gas-phase reaction GaH2Me → GaH2 + Me
functional: ωB97M(2)//PBE0-D3(BJ)
remark: not checked against measurements
bond dissociation enthalpy at 298 K: 322.0 kJ mol⁻¹

borophosphosilicate glass with three B and two P to 14 Si (modelled as Si28B6P4O75), one Kr atom, at one cell's bottleneck, in a ring of 5 Si, 2 P and 7 O atoms, centred 0.89 Å from the nearest atom of the undisturbed glass, closest contact Kr to O 2.79 Å
functional: r2SCAN on r2SCAN+rVV10 geometries
remark: not checked against measurements; the glass is a bond-switching model; bonds of the glass change; counted from a lower form of the glass
activation energy of permeability (peak of the lowest-barrier path across the glass, gas-phase reference): 1.41 eV
overall diffusion barrier along the optimal minimum-energy path (MEP) through the glass, referenced to the lowest-energy site: 1.39 eV

SiO2(0001) (α-quartz, 9.7 geminal SiOH/nm²), etch step (*O)2SiF2 + FNO(g) → (*O)SiF3 + *ONO (FNO breaking the Si-O back bond), 1.44 nm² slab model
functional: r2SCAN+rVV10
remark: this method missed its lab check on barriers; a lower path may exist
activation energy from the adsorbed state: 0.94 eV
relative TS energy (separated reactants = 0): 0.47 eV
reverse activation barrier: 0.14 eV

amorphous Al2O3 surface at a coverage of 7.2 F atoms per nm², C atom (bonded to 2 H and C, and to Al of the surface) of intact adsorbed AlEt3, coverage = 0.90/nm2
functional: HSE06 ΔSCF on r2SCAN+rVV10 geometries
remark: not checked against measurements; one small patch, and a learned potential made the glass; the surface is metastable, as it has a lower form; partly dissociated, with a bond stretched by over 18%; a bond of the surface opens
C 1s core-level shift vs. C bonded to 2 H, C and Al in gas-phase Al(C2H5)3: 1.06 eV

gaseous BCpCl2, name: dichloro(cyclopentadienyl)borane
functional: r2SCAN-D4//ωB97X-D3(BJ)
remark: not checked against measurements
vertical ionisation energy (VIE): 8.51 eV
adiabatic ionisation energy: 8.20 eV
AEA: 1.03 eV
vertical detachment energy (VDE) of the anion: 1.61 eV

adsorbate-free Ru (0001) facet, N atom (in C2H6N; bonded to 2 C, and to 2 Ru of the surface) of the adsorbed product of the step Hf(NMe2)4 → Hf(NMe2)3* + NMe2*, coverage = 0.99/nm2
functional: r2SCAN+rVV10
remark: the product may have lower forms
r(N-C): 1.46 Å
shortest N(adsorbate)–Ru(surface) bond length: 2.11 Å
d_max(N–Ru_surf): 2.21 Å
perpendicular height above the outermost heavy atom of the adsorbate-free substrate: 1.8 Å

single gas-phase pair of neutral V and Tl atoms, energies in the center-of-mass system, collision at zero impact parameter, lowest state found
functional: scalar-relativistic ωB97M-V
remark: not checked against measurements
internuclear separation at closest approach for E = 300 eV: 0.886 Å
internuclear separation at closest approach for E = 1000 eV: 0.651 Å
internuclear separation at closest approach for E = 3000 eV: 0.4661 Å

amorphous phase of In-Ga-Zn-O with 1:1:2 cation stoichiometry, O atom (of a hydroxyl; neighbours Zn at 1.89 Å (which has 4 O), Zn at 1.94 Å (4 O), In at 2.29 Å (6 O); H at 1.002 Å; 1.0 Å from the defect) at interstitial H (charge -1; as a hydroxyl; nearest metals Zn at 2.6 Å, Zn at 2.6 Å, Ga at 2.6 Å, Ga at 2.6 Å and In at 2.9 Å)
functional: HSE06 ΔSCF on r2SCAN geometries
remark: a learned potential made the glass; metals trap two of the electrons, and in HSE06 such forms are almost never as stable as charge +1; includes a lasting rearrangement of the glass; without the cell's charged background, about 0.2 eV higher per unit of positive charge
O 1s binding energy relative to the average for oxygen in the defect-free film: 1.17 eV

In-Zn-O in the amorphous phase (In:Zn at. ratio 2:1), O atom (bonded to 2 In and 2 Zn; 1.88 Å from the defect) at an O vacancy (charge +2; the missing O was bonded to 3 In and 1 Zn; nearest metals Zn at 1.9 Å, In at 2.1 Å, In at 2.4 Å, In at 2.9 Å and In at 3.3 Å)
functional: HSE06 on r2SCAN geometries
remark: such values missed their lab check; a learned potential made the glass; includes a lasting rearrangement of the glass
¹⁷O quadrupole coupling constant (C_Q): 3.70 MHz

amorphous InGaZnO4, O atom (bonded to 2 In, 1 Ga and 1 Zn; 2.93 Å from the defect) at an O vacancy holding two H (charge 0; as two H on metals; the missing O was bonded to 2 In and 1 Zn; nearest metals In at 2.0 Å, In at 2.4 Å, Zn at 3.2 Å, Ga at 3.3 Å and Ga at 3.6 Å)
functional: LAK on r2SCAN geometries
remark: such values missed their lab check; a learned potential made the glass
¹⁷O quadrupole coupling constant (C_Q): 3.27 MHz

single gas-phase pair of neutral N and Mo atoms, energies in the center-of-mass system, collision at zero impact parameter, lowest state found
functional: scalar-relativistic r2SCAN
remark: not checked against measurements
internuclear separation at closest approach for E = 1000 eV: 0.4194 Å
internuclear separation at closest approach for E = 3000 eV: 0.272 Å

gaseous SeI2, name: selenium diiodide
functional: binary-encounter-Bethe (BEB) theory on Hartree-Fock orbitals with an ωB97M-V threshold
remark: not checked against measurements
total electron impact ionisation cross-section at 10 eV: 0.401 Å²
total electron impact ionisation cross-section at 12 eV: 1.73 Å²
total electron impact ionisation cross-section at 15 eV: 4.48 Å²
total electron impact ionisation cross-section at 20 eV: 8.27 Å²
total electron impact ionisation cross-section at 30 eV: 12.3 Å²
total electron impact ionisation cross-section at 50 eV: 14.5 Å²

elementary step IrH(PF3)* + * → IrH* + PF3* on Ir(111)
functional: optB88-vdW//rev-vdW-DF2
remark: this method puts whole depositions too far uphill
ΔE_rxn (species adsorbed separately): 0.04 eV

a free-standing (100) film of 6 cation layers cut from polar orthorhombic (Pca21) HfO2, polar axis c, with 1 × (O replaced by NH) on each face per 25 Å² cell
functional: one-shot HSE06 on r2SCAN+rVV10 orbitals and geometries
remark: this method missed its lab check; sensitive to the arrangement of H; the k-mesh can miss a band edge
ionisation energy from the bulk band edge (mean of both faces): 7.68 eV

Ge (germanium), Ge vacancy, at the measured lattice, charge -3, spin 1/2, about C1 symmetry, nucleus: Ge with 4 Ge at 2.46 to 2.54 Å, 5.57 Å from the atom with the most spin
functional: PBEsol on HSE06 geometries
remark: probably depends on the cell's size; sensitive to the k-mesh
N↑ − N↓ in the atom's Voronoi cell: 0.048 electrons

rearranged configuration of a-Si3N4 with surface NH2 and NH after Cl-for-NH2 substitution at 3.4 nm⁻², reaction NH2(surface) + 1/2 Cl2(g) → Cl(surface) + 1/2 N2(g) + H2(g), A = 1.16 nm² per surface cell
functional: rev-vdW-DF2//r2SCAN+rVV10
remark: not checked against measurements; a rebuilt layer, which a real surface needn't reach; its edge-sharing tetrahedra may be unusually reactive; one patch of a glass that a learned potential made
ΔE_r averaged over coverage from 0 to this value: -0.40 eV

beta-Ga2O3 [C2/m], Mo on Ga's site, charge +3, on the Ga site with 4 O at 1.84 to 1.87 Å, atom: O with 1 Mo at 1.76 Å and 1 Ga at 2.19 Å, 1.8 Å from the defect
functional: HSE06 ΔSCF on r2SCAN geometries
remark: such values missed their lab check
O 1s binding energy shift with respect to the corresponding site in the pristine bulk: 2.23 eV
O 1s core-level binding energy shift relative to the average over O sites in the perfect crystal: 2.33 eV

bare (111) face of copper, RuO4 adsorbed on a full inhibitor layer of 2,2,6,6-tetramethyl-3,5-heptanedione (enol) (bound by Hthd → C11H19O2* + ½ H2; 1.3 per nm²), less one molecule per cell,, slab cell with a surface area of 1.48 nm²
functional: r2SCAN+rVV10
remark: a better pose may have been missed; the inhibitors move aside, over an unknown barrier
shortest O–Cu distance between the molecule and the surface (O in the molecule, Cu in the surface): 1.97 Å
Δz of the precursor's Ru from the undisturbed layer's top heavy atom, positive above it: -2.7 Å
Q_Bader(adsorbate): -2.06 e

Si(110) bearing one H per top Si atom, following adsorption of 2.4 HCl per nm², reaction HCl(g) → HCl(surface, split or whole), A = 1.25 nm² per surface cell
functional: HSE06//r2SCAN+rVV10
remark: r2SCAN+rVV10 missed its lab check on metals; a rebuilt layer, which a real surface needn't reach
ΔE_r averaged over coverage from 0 to this value: -0.52 eV
mean ΔE_rxn from 1.6 nm⁻² up to this coverage: -0.59 eV

W(110) (bare) against a-Si3N4 terminated by NH2 at 4.3 per nm² and NH at 4.3 per nm², initial uptake of HfCl4 after the inhibitor trichloro(propyl)silane (100 Pa; a full layer wherever it stays), P_prec = 10 Pa
functional: transition-state theory on rev-vdW-DF2//r2SCAN+rVV10 (no better than guessing on published processes)
remark: this method missed its lab check on sticking probabilities; first steps on ideal surfaces, not a film's selectivity; one patch of a glass that a learned potential made; the slab has a lower form; this approach missed its lab check on selectivity; uptake on Si3N4 may be too high; uptake on W(110) is rough
decadic logarithm of the uptake rate ratio r(W(110))/r(Si3N4) at 150 °C: 24.1
decadic logarithm of the uptake rate ratio r(W(110))/r(Si3N4) at 250 °C: 20.4

ethylenediamine-assisted hydrolysis of the Si–O bond in Si(OH)2F-OSi(OH)3 (SiO2 cluster model) in aqueous solution, 3 additional explicit water molecules, 1 M etchant, associative mechanism
functional: LC-ωPBE-D3(BJ)/SMD//B3LYP-D4
remark: this method missed its lab check; the change with temperature is unreliable
log10 of the per-bond transition state theory rate in s⁻¹ at 80 °C in 1 M etchant: 6.0

one H substituting for O in amorphous In-Ga-Zn oxide (In:Ga:Zn = 4:2:3), average of 3 sites, each surrounded by 3 In + 1 Zn
functional: HSE06
remark: a learned potential made the glass; not checked against measurements
energy change per H on filling the vacancy from H2 gas (negative if energy is released), charge state 0 when empty and +1 when filled, E_F = E_C: -0.61 eV

elementary step MoO(OH)I2* + * → MoOI2* + OH* on Mo(110)
functional: rev-vdW-DF2
remark: this method missed its lab check; further bonds break past the saddle
transition-state energy relative to the adsorbed reactant: 0.44 eV

HfI4 [C2/c]
functional: RPBE//rev-vdW-DF2
remark: not checked against measurements; has imaginary modes
harmonic formation enthalpy at 298 K relative to solid Hf and gaseous I2 at 1 bar: -0.898 eV/atom

Al3Ni2 [P-3m1], complex of one Ni atom on an Al site and one Al vacancy
functional: r2SCAN + transition-state theory with r2SCAN vibrations
remark: this method missed its lab check on diffusion in compounds; its lowest form is Ni vacancy plus 2 × Ni on Al's site; a lower path may exist
log10 D_d ∥ c (defect diffusivity in cm²/s, T = 300 °C): -14.7

isolated neutral Si–Si atom pair, energies in the center-of-mass system, collision at zero impact parameter, lowest state found
functional: scalar-relativistic MP2
remark: not checked against measurements
internuclear separation at closest approach for E = 1000 eV: 0.392 Å
internuclear separation at closest approach for E = 3000 eV: 0.2386 Å

gaseous TiCpF2, name: (cyclopentadienyl)difluorotitanium
functional: ωB97M-V//ωB97X-D3(BJ)
remark: a ground state's spin is unsure
Ti(3d) character of the attached electron's orbital at the anion's equilibrium geometry: 80 %
C(2p) character of the attached electron's orbital at the anion's equilibrium geometry: 8 %
F(2p) character of the attached electron's orbital at the anion's equilibrium geometry: 7 %
contribution from outside the free atoms' occupied shells to the extra electron's orbital in the optimised anion: 5 %
r_rms of the extra electron's orbital in the relaxed anion: 1.3 Å

elementary reaction CH2OH* → CH2* + OH* on the Sc–Si termination of ScSi(010) (indices for a cell with c < a < b)
functional: harmonic transition-state theory on r2SCAN+rVV10//rev-vdW-DF2
remark: the same calculation in rev-vdW-DF2 missed its lab check on barriers
log10 k_fwd (s⁻¹) at 200 °C: 6.8
log10 k_fwd (s⁻¹) at 300 °C: 8.0
log10 k_fwd (s⁻¹) at 400 °C: 8.8

H2O2-induced Si–Ge bond oxidation in aqueous medium for a cluster mimicking SiGe beneath a native oxide film (Si(OSiH3)(GeH3)2-GeH3), reactants plus 3 explicit H2O, etchant conc. 1 M, multistep oxidative route
functional: r2SCAN-D4/SMD//B3LYP-D4
remark: this method missed its lab check; the change with temperature is unreliable; ωB97M-V's barriers for Ge and SiGe are far above those from measured etch rates
log10 of the per-bond transition state theory rate in s⁻¹ at 80 °C in 1 M etchant: 0.6

the gas-phase ion-pair formation e⁻ + GaBr → Ga⁺ + Br⁻ + e⁻
functional: ωB97M-V//ωB97X-D3(BJ)
remark: not checked against measurements
thermochemical threshold E_th(0 K): 6.76 eV

bare TiN(100) versus amorphous SiO2 with 4.1 OH per nm², initial uptake of bis(ethylbenzene)molybdenum after the inhibitor (dimethylamino)trimethylsilane (100 Pa; a full layer wherever it stays), P_prec = 10 Pa
functional: transition-state theory on optB88-vdW//r2SCAN+rVV10 (no better than guessing on published processes)
remark: r2SCAN+rVV10 missed its lab check on sticking probabilities; first steps on ideal surfaces, not a film's selectivity; one patch of a glass that a learned potential made; the limits are for a further step that takes 1 s or no time; the slab has a lower form; this approach missed its lab check on selectivity; uptake on SiO2 is rough; uptake on TiN(100) may be too high
lower limit of log10 of the uptake rate on TiN(100) over that on SiO2 at 150 °C: 33.8
lower limit of log10 of the uptake rate on TiN(100) over that on SiO2 at 250 °C: 27.3
upper end of the estimated range of log10 of the TiN(100)-to-SiO2 uptake rate ratio at 150 °C: 46.2
upper end of the estimated range of log10 of the TiN(100)-to-SiO2 uptake rate ratio at 250 °C: 37.1

MgO [Fm-3m], P on O's site, neutral, 1 unpaired electron, 1e20 defects/cm³
functional: r2SCAN + T-matrix and Boltzmann transport
remark: this method missed its lab check; leaves out scattering by the defect's spin or reorientation; the change in the bonds probably reaches beyond the atoms calculated
κ_L (300 K, boundary MFP 20 nm): 14.3 W/mK
κ_L (300 K, boundary MFP 100 nm): 20.6 W/mK
κ_L (300 K, boundary MFP 1000 nm): 26.7 W/mK